{"formula": "monoclinic Ba8Pt3Pd2", "sg": "C2/m", "case": "(110) face, 15.3 Å film", "xc": "HSE06", "density of states N(E) averaged over approximately EF ± 0.2 eV [states/eV per atom]": 0.442}
{"formula": "monoclinic In3BiSb2S6", "sg": "Cm", "xc": "r2SCAN+rVV10", "E_form [eV/atom]": -0.39}
{"formula": "ScZr3Ru4", "sg": "R-3m", "case": "(10-10) surface, 6.6 Å film", "xc": "vdW-DF-C09", "vacuum work function [eV]": 3.24}
{"formula": "hexagonal Hf4C2AsTe", "sg": "P-6m2", "case": "(11-20) face, 5.1 Å film", "xc": "HSE12s", "remark": "doubtful: it includes the strain energy of another functional's geometry", "E_surf [J/m2]": 2.06}
{"formula": "tetragonal AgCuAl2S4", "sg": "I-42m", "case": "(100) face, 10.6 Å film", "xc": "r²SCAN", "valence band maximum below the vacuum level [eV]": 6.04}
{"formula": "Mn2Al2SiGe", "sg": "Imma", "xc": "PBEsol", "Si–neighbour distance averaged over the 9 closest atoms [Å]": 2.560}
{"formula": "monoclinic CoPd3Ni4", "sg": "C2/m", "xc": "HSE06", "maximum local spin moment [μB]": 2.341}
{"formula": "monoclinic Co9AgCu2", "sg": "C2/m", "case": "Au atom occupying a Cu lattice site, 1 in 8", "xc": "OFR2", "density of states N(E) averaged over approximately EF ± 0.4 eV [states/eV per atom]": 1.050, "spin polarization P close to the Fermi level [%]": -74.34, "net spin magnetization integrated over the cell [μB]": 63.64, "maximum local spin moment [μB]": 1.870}
{"formula": "orthorhombic TiTaMo3", "sg": "Fmm2", "case": "(110) face, 10.4 Å film", "xc": "PBEsol", "vacuum work function [eV]": 3.94}
{"formula": "monoclinic Ba2UCu2S5", "sg": "C2/m", "case": "neutral Cu vacancy, 30-atom cell", "xc": "HISS", "computed energy gap between occupied and unoccupied states [eV]": 0.443, "net spin magnetization integrated over the cell [μB]": 5, "maximum local spin moment [μB]": 1.835}
{"formula": "tetragonal Hf3Si", "sg": "I4/mmm", "case": "(100) face, 6.2 Å film", "xc": "LDA", "remark": "doubtful: it includes the strain energy of another functional's geometry", "E_surf [J/m2]": 2.12}
{"formula": "tetragonal Ag4CuAuN2Te8", "sg": "P-4", "xc": "r2SCAN+SOC", "E_form [eV/atom]": 0.33}
{"formula": "monoclinic Sc2CrF8", "sg": "C2/m", "case": "(110) face, 10.2 Å film", "xc": "N12", "EA [eV]": 4.75}
{"formula": "ZrRh3Ge2", "sg": "P63/mmc", "case": "(10-10) surface, 7.3 Å film", "xc": "HSE06", "vacuum work function [eV]": 4.69}
{"formula": "tetragonal FeAl5", "sg": "I4/mcm", "case": "neutral Fe vacancy, 24-atom cell, Al-rich", "xc": "r²SCAN", "E_form [eV]": 1.02}
{"formula": "orthorhombic BaAg5Zn2", "sg": "Immm", "case": "(100) face, 10.4 Å film", "xc": "PET-OMAD-S (machine-learned potential)", "E_surf [J/m2]": 0.71}